Computed values

H2 O6 P2 Zr1 (space group #164), ε_biax = +1.6% in the (0001) plane, all other strains zero by HSE06+D3 -> theoretical VBM–CBM gap 5.9 eV
Ge12 Pb3 Si1 (space group #160) by DFT-PBEsol -> density of states within about 0.4 eV of the Fermi energy 0.133 states/eV per atom
K1 S2 Y1 (space group #194) by DFT-PBEsol -> elastic stiffness c13 23.99 GPa, elastic stiffness c33 79.44 GPa, elastic stiffness c44 25.92 GPa, νH 0.240, longitudinal sound speed in the polycrystalline material 5.174 km s⁻¹, polycrystalline transverse sound velocity 3.024 km s⁻¹
Sc4Rh3Cu (space group P4/mmm) by MACE-MPA-0 (machine-learned potential) -> bulk modulus B 117 GPa
MgZn4S3Se2 (space group I-4m2) by DFT-PBEsol -> minimum optical phonon frequency ω_min at the Γ point (imaginary modes negative) 52.04 1/cm
Pt3PdFe4 (space group P4mm) by PET-OMat-S (machine-learned potential) -> minimum optical phonon frequency ω_min at the Γ point (imaginary modes negative) 40.32 1/cm
Li2 Mn1 Se4 Sn1 (space group #82), (110) in-plane biaxial strain of +1.5% by DFT-r2SCAN -> theoretical VBM–CBM gap 1.8 eV; vs experiment: unstrained Li2 Mn1 Se4 Sn1 (orthorhombic): band gap 2.03 eV
Ga3 N8 Y5 (space group #21), same cell size and shape as Sc5Ga3N8 by DFT-r2SCAN -> E_onset (α = 10 μm⁻¹) 2.664 eV, reflectance at 589 nm 25.42 %, refractive index at a wavelength of 589 nm 3.000, optical extinction coefficient at a wavelength of 589 nm 0.298, refractive index at a wavelength of 193 nm 2.558, optical extinction coefficient at a wavelength of 193 nm 1.160
L12 Fe3Ge, uniaxially strained by -1% along [001] by DFT-PBEsol -> orbital contribution to the magnetic moment of the most magnetic element 0.052 μB, energy relative to the unstrained structure 0.307 meV/atom, uniaxial normal stress (compression negative) -0.859 GPa
Os1 Se4 (space group #12) by optB86b-vdW (remark: doubtful: it includes the strain energy of another functional's geometry) -> E_form 0.0 eV atom⁻¹
Ag1 Co6 Ni1 (space group #123) by DFT (LDA) -> minimum optical phonon frequency ω_min at the Γ point (imaginary modes negative) 114.4 1/cm
PdO2F5 (space group P1), -1.2% uniaxial strain along [001] by PBEsol+DMFT -> largest screened d-shell local moment in the paramagnetic phase 0.009 μB, largest instantaneous d-electron local moment 1.023 μB, effective mass enhancement 1.005